First-principles data

| crystal | system | theory | remark | result |
|---|---|---|---|---|
| (2×1)-reconstructed Si(100) surface with one Si–NH2 and one Si–H per dimer, all Si–NH2 on the same side of the row | O atom (in CO2; bonded to C) of reacted CO2 (inserted into a surface Si-Si bond), adsorbed at an areal density of 0.85/nm² | r²SCAN ΔSCF on r²SCAN+rVV10 geometries | not checked against measurements; other products may be lower | initial-state component of the O 1s binding energy shift with respect to O bound to C in gaseous CO2 -2.72 eV |
| HCOOH* → COOH* + H* on Ru(10-15) at a TMM precoverage of 2.2 nm⁻² | 1.35 nm² cell, tmm: trimethylenemethane | r²SCAN+rVV10//rev-vdW-DF2 | the same calculation in rev-vdW-DF2 missed its lab check on clean surfaces' barriers; the layer rearranges into a lower form than its reference; the layer has a lower arrangement that the search missed; the barrier may be too high, as the path starts above the reactants' lowest state; counts from the reactant's rearranged layer; the top may be too high, as its layer is in a higher form than the reactant's; the search may have missed a lower arrangement of the layer | reverse activation barrier from the separately adsorbed products 1.10 eV |